DFT results

r2SCAN+rVV10 run on monoclinic Ag2S2O5 [#5] finished: calculated smallest valence-to-conduction band separation at the same k-point = 1.18 eV
r2SCAN run on hexagonal MoFeSi [#189] finished: heat of formation = -0.29 eV/atom